PBE run on YAlSc2In2N6 (C2) finished: energy of mixing from YScInN3 and AlScInN3 in the Imm2 structure = 18.60 meV/atom